DFT results

1. anatase TiO2 (I41/amd) with a 6.25% Ta fraction on the Ti sublattice (1.8×10²¹ cm⁻³), periodic dopants in charge state q = 0, undoped lattice parameters from r2SCAN, w/o SOC: HSE06 on r2SCAN geometries (remark: not checked against measurements) band velocity at E_F normalised to the undoped value after correction for band folding by the dopant array 1.08, Bloch spectral weight of the unfolded band at the Fermi level E_F 99 %, Ta band character at E_F 3.1 %, band weight on replaced host atom (undoped, at FS) 6.0 %
2. wurtzite AlN (P6_3mc), Ge_{Al}–V_{Al}, charge -1, spin 1/2, about Cs symmetry, nucleus: Ge with 4 N at 1.79 to 1.91 Å, part of the defect, 4.9 Å from the atom with the most spin: r2SCAN on HSE06 geometries germanium-73 quadrupole coupling constant (QCC) 38.3 MHz, atomic spin population (Voronoi partitioning) 0.001 electrons
3. zinc-blende SiGe (F-43m), P on Ge's site next to interstitial F, an ordered alloy, charge 0, C3v symmetry, local vibrational mode: the 3rd highest of 5, mostly of atoms other than the defect's F and P, 2-fold degenerate: RPBE at r2SCAN's lattice harmonic vibrational frequency (64-site supercell, single k-point) 420 cm^-1
4. the reaction SiH2I2* → SiHI2* + H* on Co/Si-terminated CoSi(100) precovered with 3.4 CH2CHCH2 per nm², 1.17 nm² cell: r2SCAN+rVV10//rev-vdW-DF2 (remark: not checked against measurements; the layer rearranges into a higher form than its reference, and a lower one may exist; it may split as it lands; the slab's lower magnetic state isn't used) ΔE of reaction with adsorbates at infinite separation -0.05 eV
5. alpha-Al2O3 (R-3c), Mg_{Al}–Mg_{Al}, charge -1, spin 1/2, about C1 symmetry, nucleus: Mg with 6 O at 1.91 to 2.29 Å, part of the defect, 2.29 Å from the atom with the most spin: hybrid DFT (HSE06) (remark: the isotropic part lacks core polarization) isotropic hyperfine constant a(²⁵Mg) 2.38 MHz, ²⁵Mg axial hyperfine parameter b (A∥ = a + 2b) -0.45 MHz
6. bixbyite In2O3 (Ia-3), Zn on In's site next to Zr on In's site, charge +1, spin 1/2, on the In site with 6 O at a mean 2.19 Å and the In site with 6 O at a mean 2.19 Å, about C1 symmetry: PBEsol on HSE06 geometries total spin-up minus spin-down population of the In atoms -0.02 electrons, total spin-up minus spin-down population of the O atoms 1.00 electrons, total spin-up minus spin-down population of the Zn atoms 0.01 electrons, total spin-up minus spin-down population of the Zr atoms 0.00 electrons
7. amorphous Ga-Zn mixed oxide with a molar Ga-to-Zn ratio of 5:1, O atom (bonded to 3 Ga at 1.85 to 1.89 Å) (the 3rd highest in coupling of 3 such), no defects, quench #6: DFT (r2SCAN) (remark: such values missed their lab check; a learned potential made the glass) electric quadrupole coupling constant C_Q of the O-17 nucleus 5.00 MHz, η_Q 0.43
8. pristine (100) facet of Cu, ordered monolayer of the phosphonic acid C2H7O3P (R-PO(OH)2 → RPO3H* + ½ H2, R = ethyl): r2SCAN+rVV10 on rev-vdW-DF2 geometries (remark: not checked against measurements; a small difference, which magnifies errors; at one density or more, a proton has passed between the heads, so the equation gives their average form) energy change per molecule added on taking the packing density from 4.51 to 5.26 per nm² (negative if energy is released) -1.8 eV